compound & system & theory & remark & mean Bader charge before the modification (lifted surface Mo bonded to 3 Cl of the added atoms) [e] & mean Bader charge after the modification (lifted surface Mo bonded to 3 Cl of the added atoms) [e] & mean length of the intact back bonds to O before the modification (lifted surface Mo bonded to 3 Cl of the added atoms) [Å] & mean length of the intact back bonds to O after the modification (lifted surface Mo bonded to 3 Cl of the added atoms) [Å] \\
\hline
initially bare α-MoO3(010) with 5.4 × 10¹⁴ O atoms/cm² each replaced by 2 Cl & A = 1.29 nm² per surface cell & r2SCAN+rVV10 & a rebuilt layer, which a real surface needn't reach; the slab may be too thin & 2.80 & 2.56 & 1.965 & 1.893 \\